Simulation summary

calcium gold antimonide (CaAuSb) (P63mc) by DFT-r2SCAN -> shear modulus 28.8 GPa, Young's modulus 72.4 GPa, Poisson ratio 0.26, density 7.90 g/cm³, hydrostatic bulk modulus 37.3 GPa, universal anisotropy index 1.3
Mg3Cu8Ge (R3m) by DFT-r2SCAN -> shear modulus 39.7 GPa, Young's modulus 106 GPa, Poisson ratio 0.34, density 6.57 g/cm³, hydrostatic bulk modulus 110 GPa, universal anisotropy index 0.48
cobalt monogermanide (CoGe) (Pnma) by DFT-r2SCAN -> shear modulus 99.4 GPa, Young's modulus 244 GPa, Poisson ratio 0.23, density 8.37 g/cm³, hydrostatic bulk modulus 147 GPa, universal anisotropy index 0.59 [observed: CoGe (Ni3Sn4 type, C2/m): density = 8.24 g/cm³ (pycnometric)]
Ba2Sb2As (Immm) by r2SCAN+rVV10 -> shear modulus 22.0 GPa, Young's modulus 56.2 GPa, Poisson ratio 0.28, density 5.86 g/cm³, hydrostatic bulk modulus 41.4 GPa, universal anisotropy index 0.73